PBE0-D3(BJ)//ωB97X-D3(BJ) gives the gas-phase ion-pair formation e⁻ + HfI(NMe2)2 → HfI(NMe2)⁻ + NMe2⁺ (rearranged) + e⁻ (remark: not checked against measurements) a 0 K thermochemical threshold energy of 9.10 eV.
rev-vdW-DF2 gives the surface reaction Al(C2H5)(ads) + H(ads) → Al(ads) + C2H6(ads) on Al-terminated Ni2Al3(10-11) (remark: this method puts whole depositions too far uphill) a reaction energy relative to isolated adsorbed species, without coadsorbate interactions of 0.15 eV.
r²SCAN+rVV10//rev-vdW-DF2 predicts that a CH3 adsorbate on Si-terminated NbSi2(10-12) bearing 5.2 I atoms nm⁻² (in-plane cell area 1.53 nm²) (remark: the same calculation in rev-vdW-DF2 missed its lab check on clean surfaces) has a chemisorption or physisorption energy (negative if bound) of -2.48 eV and a change in adsorption energy relative to the clean surface (positive = weaker binding) of 0.04 eV.
r²SCAN ΔSCF on r²SCAN+rVV10 geometries predicts that a C atom (bonded to 2 H, N and C; C-N 1.46 Å, C-C 1.53 Å; one of 5 alike) of intact adsorbed Hf(NEt2)4 on Ru(0001), with a quarter layer of O in hcp hollows (2×2) (coverage 0.57 per nm²) (remark: its lab check passed, but had no case like this; a charge-transfer final state, so the main line may lie higher) has a binding energy of the C 1s photoemission line (zero at the Fermi level, calibrated using one measured line) of 285.42 eV.